Computed values

With DFT-HSE06, we obtain for substitutional W on the Si site (W$_\text{Si}$) in 4H-carborundum (polytype: 4H, site: Si (k), charge: +1, electron spin: 1/2, symmetry: ~Cs) a net spin on all the C atoms of 0.13 electrons, a net spin on all the Si atoms of 0.16 electrons and a net spin on all the W atoms of 0.71 electrons.
Calculations on substitutional Sr on the Al site (Sr$_\text{Al}$) in w-aluminium nitride (ground-state structure at each charge state q) with DD-r²SCAN (remark: not checked against measurements) yield a relaxation volume (charge -1, Fermi level at the valence band top) of 16.9 Å³, a relaxation volume (charge -1, Fermi level at the conduction band bottom) of 9.9 Å³, a slope of the formation energy with tensile biaxial strain in the (001) plane (charge -1, Fermi level at the valence band top) of -485 meV/% and a slope of the formation energy with tensile strain under uniaxial stress along [100] (charge -1, Fermi level at the valence band top) of -173 meV/%.
With a collision-limit estimate on ωB97M(2)//PBE0-D3(BJ), we obtain for the gas-phase reaction SnMe3(NiPr2) → SnMe3 + NiPr2 (remark: not checked against measurements) a log10 of an upper bound on the high-pressure rate constant in s⁻¹ (200 °C) of -9.7, a log10 of an upper bound on the high-pressure rate constant in s⁻¹ (300 °C) of -4.6 and a log10 of an upper bound on the high-pressure rate constant in s⁻¹ (400 °C) of -1.0.
Calculations on a Ga atom (bonded to 5 O; 3.61 Å from the defect) at an O vacancy (charge +2; the missing O was bonded to 1 Ga and 2 Zn; nearest metals Zn at 2.2 Å, Zn at 2.4 Å, Ga at 2.5 Å, Ga at 2.7 Å and Ga at 2.7 Å) in InGaZnO$_4$ (amorphous, quench rate = 270 K/ps) with LAK on r²SCAN geometries (remark: such values missed their lab check; a learned potential made the glass; includes a lasting rearrangement of the glass) yield a quadrupole coupling C_Q of ⁷¹Ga of 22.1 MHz.
With r²SCAN+rVV10, we obtain for HfO$_2$, antipolar o-phase (Pbca), Sn on 6.25% of cation sites, 1.56% of O sites vacant and uncompensated (fully relaxed, single Hf$_{30}$Sn$_2$O$_{63}$ SQS) (remark: not checked against measurements) a shortest edge of the pseudocubic cell of 4.982 Å, a middle edge of the pseudocubic cell of 5.059 Å and a longest edge of the pseudocubic cell of 5.224 Å.
Calculations on tricarbonyl(trimethylenemethane)ruthenium adsorbed on a full inhibitor layer of benzoic acid (bound by PhCOOH + OH* → C7H5O2* + H2O; 0.7 per nm²) on methyl-functionalized amorphous SiO$_2$ (model of SiOCH) with 2.8 Si-CH$_3$/nm² and 1.4 OH/nm² (1.45 nm² supercell) with optB88-vdW//r²SCAN+rVV10 (remark: not checked against measurements; one patch of a glass that a learned potential made; the slab may have a lower form) yield a molecular adsorption energy (negative if bound) of -0.80 eV.
With r²SCAN+rVV10//rev-vdW-DF2, we obtain for the reaction Ni(dmap)2(g) + 2 SiH3N(CH3)2(g) → NiSi2(s) + CH3N(CH3)CH2C(CH3)O(g) + CH3CHCH2(g) + 3 CH3NCH2(g) + 4 H2(g) + H2O(g) (dmap: 1-dimethylamino-2-propoxide) (remark: this method missed its lab check, putting depositions too far uphill) an electronic reaction energy of 3.78 eV, a reaction free energy with each gas at 1 bar (200 °C) of -2.11 eV, a reaction free energy with each gas at 1 bar (300 °C) of -3.17 eV and a reaction free energy with each gas at 1 bar (400 °C) of -4.24 eV.
With ωB97M-V//ωB97X-D3(BJ), we obtain for the gas-phase dissociative electron attachment e⁻ + SnHMe3 → SnHMe2 + CH3⁻ (remark: not checked against measurements) a thermochemical threshold energy at 0 K of 2.91 eV.
With r²SCAN + Kubo-Greenwood on PBEsol geometries, we obtain for antisite disorder in tetragonal Al$_3$Ru$_2$ (I4/mmm) (S$_{LRO}$ = 0.00, versus 1 for the ordered crystal and 0 for random site occupancy, static ions, orientational average) (remark: not checked against measurements; run without spin, though such a defect may be magnetic; the lattice partly rebuilt itself on relaxing; a cell changed shape, which a film might not allow) a residual resistivity of 224 μΩ cm.
With optB88-vdW on rev-vdW-DF2 geometries, we obtain for an ordered monolayer of the thiol C12H23F3S (R-SH → RS* + H*, R = 12,12,12-trifluorododecyl, H* on a surface anion) on bare monoclinic HfO2(-111) (4.58 molecules per nm², 2 per cell) (remark: not checked against measurements; protons moved, so the layer isn't quite the equation's product) a reaction energy per molecule (from the uncoated surface and the gas, negative if favourable) of -2.37 eV.
Calculations on Al on Ga's site next to a vacancy of Ga in wurtzite GaN (P63mc) (charge 0, spin 3/2, about Cs symmetry, nucleus: Ga with 4 N at 1.92 to 1.96 Å, 1.92 Å from the atom with the most spin, mean of 2 alike, the lower in isotropic coupling's size of 2 such) with DFT-HSE06 (remark: the isotropic part lacks core polarization) yield a principal ⁶⁹Ga hyperfine value (smallest in size) of -30.1 MHz, a principal ⁶⁹Ga hyperfine value (middle in size) of -30.6 MHz and a principal ⁶⁹Ga hyperfine value (largest in size) of -31.4 MHz.
Calculations on a surface Si atom (bonded to 3 Si, and to Cl of the adsorbate; 0.6 Å below the adsorbate-free surface's top heavy atom) beside intact adsorbed SiMe2Cl2 on clean Si(100)-p(2×2) surface with asymmetric dimers (adsorbed at a surface density of 0.85 × 10¹⁴ per cm²) with r²SCAN+rVV10 (remark: at best metastable, as a reacted form is lower) yield a shortest bond length Si-Si of 2.35 Å, a longest bond length Si-Si of 2.40 Å and a bond length Si-Cl (to the adsorbate) of 2.50 Å.
With scalar-relativistic LDA, we obtain for a two-atom system of uncharged N and Sn in free space (head-on impact, CM-frame energies, lowest electronic state obtained) (remark: not checked against measurements) a distance of closest approach (at 1 eV) of 1.448 Å, a distance of closest approach (at 3 eV) of 1.400 Å, a distance of closest approach (at 10 eV) of 1.286 Å, a distance of closest approach (at 30 eV) of 1.117 Å, a distance of closest approach (at 100 eV) of 0.874 Å and a distance of closest approach (at 300 eV) of 0.655 Å.
With rev-vdW-DF2, we obtain for one Ag-for-Si substitution 6.1 Å deep in CoSi$_2$(111) with Si termination (remark: this method missed its lab check on pure metals; the thin clean slab is slightly more stable with its upper planes slid) a substitution energy (Ag taken from solid Ag, Si returned to solid Si) of 2.15 eV.
Calculations on off-center C on Si's site in cubic trinickel silicide (Ni$_3$Si) (Pm$\bar{3}$m) with PBEsol + defect scattering theory (remark: not checked against measurements; may not be converged with the cell's size) yield a residual resistivity in the dilute limit of 19.8 μΩ cm per at.%.
With DFT-HSE06, we obtain for substitutional Si on the Hf site (Si$_\text{Hf}$) in monoclinic ordered Hf$_{0.5}$Zr$_{0.5}$O$_2$ (Pc) (polar orthorhombic phase, Hf and Zr in alternate (001) planes, charge -1, spin 1/2, about C1 symmetry, nucleus: O with 1 Si at 1.67 Å, 1 Hf at 2.17 Å and 1 Zr at 2.24 Å, 1.67 Å from the atom with the most spin) an isotropic ¹⁷O hyperfine coupling a of -67.1 MHz, an axial ¹⁷O hyperfine coupling b (A∥ = a + 2b) of -10.7 MHz, a net spin on the atom (in its Voronoi cell) of 0.066 electrons, a net s spin on the atom (in its PAW sphere) of 0.008 electrons and a net p spin on the atom (in its PAW sphere) of 0.047 electrons.
With scalar-relativistic r²SCAN, we obtain for an isolated pair of neutral Ge and Pd atoms (lowest electronic state found, spin-unrestricted) an expectation value of S² (0.3 Å apart) of 2.01, an expectation value of S² (0.35 Å apart) of 0.00, an expectation value of S² (0.4 Å apart) of 0.00, an expectation value of S² (0.45 Å apart) of 0.00, an expectation value of S² (0.5 Å apart) of 2.01 and an expectation value of S² (0.6 Å apart) of 2.01.
Calculations on a 5-layer stack of WS2 in AbA CaC AbA BaB AbA stacking (atomic planes listed from the bottom, A/B/C for anions and a/b/c for cations) with optB86b-vdW (remark: not checked against measurements) yield a calculated band gap of 1.10 eV.
Calculations on migration of the Nb vacancy in hexagonal niobium diboride (NbB$_2$) (P6/mmm) (diffusion of a constituent element) with RPBE on r²SCAN geometries (remark: not checked against measurements; activation energies built on it missed their lab check) yield a migration barrier (within the (001) plane) of 5.84 eV and a upper bound on the migration barrier (in all three dimensions) of 8.08 eV.
Calculations on pyrrole adsorbed on bare β-Mo2N(001) (coverage 0.69 × 10¹⁴ cm⁻², molecular state) with r²SCAN+rVV10 (remark: this method missed its lab check; the surface is metastable, as it has a lower form) yield an adsorption energy (negative if bound) of -2.14 eV.
With r²SCAN+rVV10, we obtain for the reaction N-H* + MoCl5 → N-MoCl4* + HCl (first ligand exchange) on β-Si$_3$N$_4$(0001) with 6.0 surface NH$_2$ and 6.0 surface NH species per square nanometre (1.50 nm² surface cell) (remark: other bonds change too) a zero-point correction to the reaction energy (from the separated reactants to the separated products) of -0.11 eV.
With ωB97M-V without VV10//ωB97X-D3(BJ), we obtain for gaseous AuCl(CO) (name: carbonylchlorogold) (remark: not checked against measurements) a mean static electronic polarizability of 9.01 Å³.
In experiments on TaSi2 (P6222), a = 4.783 Å (CrSi2 type). With DFT-r2SCAN, we obtain for C40 tantalum disilicide (P6$_2$22) a lattice constant a of 4.777 Å and a lattice constant c of 6.557 Å.
With DFT-HSE06, we obtain for H interstitial defect in the vicinity of the nitrided SiO$_2$/4H-SiC{0001} polar-face interface (in amorphous SiO$_2$, 1.1 Å from interface 1 (nitrided SiO$_2$ on Si-face 4H-SiC(0001)), bonded to 1 C for q = +2 and 1 Si for q = -1) (remark: one site in one model; shallow levels aren't counted) a stable charge with the Fermi level at the VBM of 4H-SiC of 1 e and a stable charge with the Fermi level at the CBM of 4H-SiC of -1 e.
Calculations on ethanol adsorbed on model native oxide of W: a-WO$_3$, 4.1 OH nm⁻² (1.46 nm² supercell) with r²SCAN+rVV10 (remark: not checked against measurements; one patch of a glass that a learned potential made) yield a molecular adsorption energy (negative if bound) of -1.01 eV.
Calculations on an O atom (of a hydroxyl; neighbours Ga at 2.06 Å (which has 5 O), Zn at 2.07 Å (4 O), In at 2.36 Å (5 O); H at 0.976 Å; 0.98 Å from the defect) at an O vacancy holding two H (charge +2; as one H on metal and a hydroxyl; the missing O was bonded to 1 In, 1 Ga and 1 Zn; nearest metals Ga at 2.1 Å, Zn at 2.5 Å, In at 2.7 Å, Zn at 3.3 Å and Ga at 3.5 Å) in amorphous phase of In-Ga-Zn-O with 1:3:6 cation stoichiometry with DFT-r2SCAN (remark: not checked against measurements; a learned potential made the glass; without the cell's charged background, about 0.2 eV higher per unit of positive charge; with the core hole its sign may differ) yield an initial-state O 1s binding-energy shift (relative to its element's mean in the defect-free film) of 0.84 eV and an initial-state O 1s binding-energy shift (relative to the same atom without the defect) of 1.51 eV.
With ωB97M(2)//PBE0-D3(BJ), we obtain for gaseous FeF (remark: a ground state's spin is unsure) an energy of the broken-symmetry quartet relative to the sextet of 22.8 kJ/mol.
With DD-r²SCAN + one-dimensional multiphonon theory with HSE06 coupling, we obtain for substitutional Os on the Zr site (Os$_\text{Zr}$) in monoclinic zirconium oxide (P2$_1$/c) (spin-polarized, total moment 3 μB at charge state +1 and 2 μB at charge state 0) (remark: from an extrapolated curve; other routes probably dominate; such values missed their lab check badly, and real capture can be far faster) a direct multiphonon capture cross-section at 300 K (electron capture at charge +1) of 8.6e-24 cm².
Calculations on the etch reaction YF3(s) + 2 CH4(g) → YF(CH3)2(g) + 2 HF(g) of YF$_3$ (bulk) (Pnma) with r²SCAN+rVV10 yield an overall reaction energy per atom removed of 10.31 eV.
Calculations on the reaction Mo((CH3)3CN)2(N(CH3)2)2* → Mo((CH3)3CN)2(N(CH3)2)* + N(CH3)2* on Mo(321) with rev-vdW-DF2 (remark: this method puts whole depositions too far uphill) yield a reaction energy (each species adsorbed separately) of -2.57 eV.
Calculations on the dissociation step B2* → 2B* on the silicon-terminated (011) surface of PtSi (indexed with b < a < c) with rev-vdW-DF2 (remark: this method missed its lab check; the saddle has no imaginary mode on a rigid slab; the barrier may be too low, as DFT didn't follow the whole path) yield an activation barrier from the adsorbed reactant of 1.31 eV.
Calculations on Fe on a lattice site (Fe$_\text{C}$) in cubic diamond (carbon) (uncharged) with HSE06 (partly with r²SCAN force constants) + T-matrix and Boltzmann transport (remark: the same calculation in r2SCAN missed its lab check; from a small supercell, whose images affect the defect strongly) yield a threshold defect concentration (lowering the lattice thermal conductivity at 300 K by 10%) of 1.4e+18 cm⁻³ and a threshold defect concentration (lowering the lattice thermal conductivity at 300 K by 50%) of 2.4e+19 cm⁻³.